DFT results

Ga₂AlN₃ (Cmc2₁, orthorhombic)
functional: r2SCAN+rVV10
bulk modulus B0: 205 GPa

MnFe₆Co (R3̄m, rhombohedral)
functional: r²SCAN
bulk modulus B0: 166 GPa

ScZrCdB₃ (P3̄m1, trigonal)
functional: r²SCAN
bulk modulus B0: 134 GPa

Ca3Co2PdN2 (P-4m2)
functional: r²SCAN
bulk modulus B0: 93 GPa

GdCu₃Mn₄O₁₂ (Im3̄, cubic)
functional: r²SCAN
bulk modulus B0: 230 GPa

Ti₁₀Hg₂PbB₁₆ (P3m1, trigonal)
functional: GGA-PBEsol
bulk modulus B0: 197 GPa

AlSi₄C₄N (Pmn2₁, orthorhombic)
functional: r²SCAN
bulk modulus B0: 223 GPa

PdGa₅Al₃O₁₄ (P1, triclinic)
functional: r²SCAN
bulk modulus B0: 229 GPa

NbCoSi (Pnma)
functional: GGA-PBEsol
bulk modulus B0: 237 GPa

FeRhAl₂ (I4/mmm, tetragonal)
functional: r²SCAN
bulk modulus B0: 169 GPa

Cs₂TlYI₆ (P2₁/c, monoclinic)
functional: r2SCAN+rVV10
bulk modulus B0: 13 GPa

CrHf₂N₄ (Pnma, orthorhombic)
functional: r²SCAN
bulk modulus B0: 250 GPa

TiWB₂ (Cmcm, orthorhombic)
functional: r²SCAN
bulk modulus B0: 292 GPa

La₁₆CoTe₁₅ (Im3̄m, cubic)
functional: r2SCAN+rVV10
bulk modulus B0: 58 GPa

MnAl (C2/m, monoclinic)
functional: r²SCAN
bulk modulus B0: 96 GPa

ScSnS₂Br (Pnma, orthorhombic)
functional: r2SCAN+rVV10
bulk modulus B0: 35 GPa

BaCaZr₂O₆ (Pmn2₁, orthorhombic)
functional: r²SCAN
bulk modulus B0: 153 GPa

GeSb2O6 (P312)
functional: r2SCAN+rVV10
bulk modulus B0: 162 GPa

LaPt2Al (P63/mmc)
functional: r²SCAN
bulk modulus B0: 109 GPa

Ta₇InTe₂ (P4/mmm, tetragonal)
functional: r2SCAN+rVV10
bulk modulus B0: 86 GPa

Mg₂Zr₃N₅ (I4/mmm, tetragonal)
functional: r²SCAN
bulk modulus B0: 225 GPa

ScTiSb (P4/nmm, tetragonal)
functional: r2SCAN+rVV10
bulk modulus B0: 98 GPa

BaGa₁₂O₁₉ (P6₃mc, hexagonal)
functional: r²SCAN
bulk modulus B0: 186 GPa

Rh4Zr3Te4 (I-42m)
functional: r²SCAN
bulk modulus B0: 116 GPa